Computed values

CdBe3S3Te (R3m) | r²SCAN | computed band gap 1.84 eV
Sr5N2Se2 (C2/m), -1.5% biaxial strain in the (001) plane | MACE-MPA-0 (machine-learned potential) | volume 26.7 Å³ per atom
NbReS3Se (P3m1, #156) | rVV10 | bulk modulus 47 GPa
CuCd2GaS4 (I-42m), -1.5% uniaxial strain along [001] | HSE | computed smallest direct gap 1.944 eV | hole mass (harmonic mean over directions) 0.786 m_e | energy relative to the unstrained cell 0.702 meV/atom | uniaxial stress, positive in tension -0.647 GPa